Boltzmann transport with scattering in proportion to the density of states (r2SCAN's bands fitted to HSE06's, with spin-orbit coupling) run on Sn₃ZnNa₂ (Cm, No. 8), temperature: 300, bands: hse06 finished: thermoelectric power of the undoped compound at 300 K, with relaxation time inversely proportional to the density of states = 1 μV K⁻¹
scattering in proportion to the density of states in r2SCAN with spin-orbit coupling run on Pd₃Si (Pnma, No. 62), temperature: 300 finished: thermoelectric power of the undoped compound at 300 K, with relaxation time inversely proportional to the density of states = -1 μV K⁻¹